rhombohedral AgMg₄Pd₂Rh (#166) | SCAN (remark: doubtful: it includes the strain energy of another functional's geometry) | energy of formation -0.60 eV per atom
trigonal Ga₆SSe₅ (#156) | rev-vdW-DF2 | energy of formation -0.59 eV per atom
Sr2Bi2O2S3 (C2/m) | DFT (LDA) (remark: doubtful: it includes the strain energy of another functional's geometry) | energy of formation -1.80 eV per atom
orthorhombic BiKNa₂ (#59) | DFT-r2SCAN | energy of formation -0.50 eV per atom
rhombohedral Pb₄Se₄SnTe (#160) | DFT (LDA) (remark: doubtful: it includes the strain energy of another functional's geometry) | energy of formation -0.47 eV per atom
Be2Ge2PSbAs2 (P1), P1 order with 58% unlike pairs | DFT-PBEsol (remark: doubtful: it relaxed to a cell whose proportions differ from the given one's by over 8%) | energy of formation -0.09 eV per atom
tetragonal Ba₂FeO₆Sr (#87) | DFT-PBEsol | energy of formation -2.18 eV per atom
monoclinic SSe₇W₃Zr (#8) | MACE-MPA-0 (machine-learned potential) (remark: doubtful: it includes the strain energy of another functional's geometry) | energy of formation -0.64 eV per atom
orthorhombic Ag₂GeMgTe₄ (#40) | DFT-PBEsol | energy of formation -0.21 eV per atom
tetragonal GePt₈ (#139) | r²SCAN+rVV10 (remark: doubtful: it includes the strain energy of another functional's geometry) | energy of formation -0.10 eV per atom
Hg2ZnS3 (P-3m1) | DFT-r2SCAN | energy of formation -0.25 eV per atom
monoclinic FeMnNi₂Pt₂ (#3) | PET-OMat-S (machine-learned potential) (remark: doubtful) | energy of formation -0.12 eV per atom
trigonal Mo₃S₂Se₂Te₂ (#156) | r²SCAN+D3(BJ) | energy of formation -0.64 eV per atom
orthorhombic CoGeW (#62) | AM05 (remark: doubtful: it includes the strain energy of another functional's geometry) | energy of formation -0.08 eV per atom
CuWS4 (P2/c) | DFT-PBEsol | energy of formation -0.29 eV per atom
rhombohedral CoF₆In (#148) | RPA@r²SCAN | energy of formation -2.34 eV per atom
tetragonal InPt₄Sc₅ (#123) | PET-OMat-S (machine-learned potential) | energy of formation -1.07 eV per atom
tetragonal CoFeSn₄ (#97) | PET-OMat-S (machine-learned potential) | energy of formation -0.01 eV per atom
rhombohedral Al₃AsB₄N₆ (#160) | DFT-r2SCAN | energy of formation -0.85 eV per atom
trigonal C₅CrSn₄ (#156) | DFT-PBEsol | energy of formation 0.81 eV per atom
cubic Ga₄HfSc (#216) | PET-OMAD-S (machine-learned potential) | energy of formation -0.47 eV per atom
2H-zinc selenide | DFT-r2SCAN | energy of formation -0.84 eV per atom [experiment: ZnSe (F-43m): formation enthalpy -163 kJ/mol]
cubic LuMn₆Se₈ (#225) | DFT-r2SCAN (remark: not the ground state) | energy of formation -0.75 eV per atom
orthorhombic CuNZr₃ (#63) | DFT (LDA) (remark: doubtful: it includes the strain energy of another functional's geometry) | energy of formation -1.04 eV per atom
orthorhombic CrFeIr₂ (#47) | TM (remark: doubtful: it includes the strain energy of another functional's geometry) | energy of formation -0.11 eV per atom
Zn4SbP3Br4 (Cm) | PET-OMAD-S+D3(BJ) (machine-learned potential) | energy of formation -0.56 eV per atom
rhombohedral Cl₂HK (#166) | AM05 | energy of formation -1.25 eV per atom
trigonal S₄Ta₂Te₂W (#156) | PET-OMat-S (machine-learned potential) (remark: doubtful: it includes the strain energy of another functional's geometry) | energy of formation -0.71 eV per atom
monoclinic Mo₃NbS₇Se (#8) | r²SCAN+SOC (remark: doubtful: it includes the strain energy of another functional's geometry) | energy of formation -1.01 eV per atom
trigonal Se₂Te₄Zr₃ (#164) | rVV10 | energy of formation -0.99 eV per atom
tetragonal Bi₄MgPd₃Sr₂ (#115) | DFT-HSE06 (remark: doubtful: it includes the strain energy of another functional's geometry) | energy of formation -0.72 eV per atom
C4H6 (C2/m) | HSE06+D3(BJ) (remark: doubtful: it includes the strain energy of another functional's geometry) | energy of formation 0.04 eV per atom